DFT results

At the LAK level, Au2Nb2SeS5 (space group Cm) (remark: doubtful: it includes the strain energy of another functional's geometry) shows an energy of formation of -0.7 eV per atom. At the rVV10 level, C4H6O (space group C2/c) (remark: without LO-TO splitting) shows a top optical phonon of 3051 cm⁻¹. According to vdW-DF, Ti2Rh3 (space group Immm) has a density of states within about 0.2 eV of the Fermi level of 0.702 states/eV per atom. At the DFT-LDA level, Ag4Sn3Se8 (space group R-3m) (-1.6% (11-20) biaxial strain) shows a density of states within about 0.4 eV of the Fermi level of 0.321 states/eV per atom.